Li2US2 in I4/mmm, #139; GGA-PBE; calculated density 6.45 g/cm³; decomposition energy ΔE_d (compound minus competing phases) 279 meV atom⁻¹; crystal binding energy relative to isolated atoms 4.21 eV per atom; density of states at the Fermi energy 1.15 per eV per atom
CoIrBeSi in F-43m; r²SCAN; calculated density 11.08 g/cm³; crystal binding energy relative to isolated atoms 5.68 eV per atom; density of states at the Fermi energy 0.20 per eV per atom
RbNa2AuO2 in Pnnm, #58; r²SCAN; calculated density 5.31 g/cm³; decomposition energy ΔE_d (compound minus competing phases) -19 meV atom⁻¹; crystal binding energy relative to isolated atoms 3.19 eV per atom
Mg3OCl4 in Ima2, #46; GGA-PBE; calculated density 1.56 g/cm³; crystal binding energy relative to isolated atoms 3.67 eV per atom
LaBiV2O8 in I-4m2, #119; r2SCAN+rVV10; calculated density 5.47 g/cm³; decomposition energy ΔE_d (compound minus competing phases) 17 meV atom⁻¹; crystal binding energy relative to isolated atoms 6.01 eV per atom
In2TiBr6 in P-3, #147; r2SCAN+rVV10; calculated density 4.64 g/cm³; crystal binding energy relative to isolated atoms 3.19 eV per atom
RbSrBi in P4/nmm; r²SCAN; calculated density 4.40 g/cm³; decomposition energy ΔE_d (compound minus competing phases) 14 meV atom⁻¹; crystal binding energy relative to isolated atoms 2.48 eV per atom
Li3CuMo2O8 in R-3m; GGA-PBEsol; calculated density 4.50 g/cm³
ZnCo4Fe3O8 in Pmm2, #25; r²SCAN; calculated density 5.40 g/cm³; decomposition energy ΔE_d (compound minus competing phases) 159 meV atom⁻¹; crystal binding energy relative to isolated atoms 4.78 eV per atom
K2RuSbO6 in P23, #195; r²SCAN; calculated density 4.53 g/cm³; decomposition energy ΔE_d (compound minus competing phases) 20 meV atom⁻¹; crystal binding energy relative to isolated atoms 4.32 eV per atom
Mn2(OH)3Br in R-3m, #166; GGA-PBE; calculated density 3.41 g/cm³; decomposition energy ΔE_d (compound minus competing phases) 29 meV atom⁻¹; crystal binding energy relative to isolated atoms 3.91 eV per atom
BaRh3Pb2 in P6/mmm, #191; r²SCAN; calculated density 10.71 g/cm³; crystal binding energy relative to isolated atoms 4.31 eV per atom; density of states at the Fermi energy 0.38 per eV per atom